Within r2SCAN+rVV10, CsCuZnAl₄Ge₄S₁₂ (I-4) is found to have a ΔHf of -0.90 eV/atom.

Within r²SCAN, Mn6Zn2BN (Fm-3m) is found to have a modulus of elasticity in shear of 82 GPa and an E of 195 GPa.

Within r2SCAN+rVV10, GaGe₂Bi (I-42d) is found to have a bulk modulus B of 55 GPa.

beryllium diphosphide (C2/c) was studied in the study of doping limits (r2SCAN+rVV10, against HSE06's band edges), where its p-type Fermi level limit above Ev equals -0.66 eV and its n-type pinning energy below the CBM equals -0.91 eV.

Within r²SCAN, Sc₃ZrN₃ (I-43m) is found to have a ΔHf of -1.83 eV/atom.

Co₄Sc₃Cr₂V₃O₁₆ (P2₁) was studied in r²SCAN, where its modulus of elasticity in shear equals 68 GPa and its E equals 182 GPa.

Within r²SCAN, Ti2Re3Al (P63/mmc) is found to have a calculated E_gap of 0.00 eV.

Within r2SCAN+rVV10, Hf₆AgHg (Pm-3) is found to have a crystal density of 13.97 g/cm³, an energy relative to the most stable decomposition products of 89 meV per atom, a cohesion energy of 5.53 eV/atom and a D(EF) of 0.86 per eV per atom.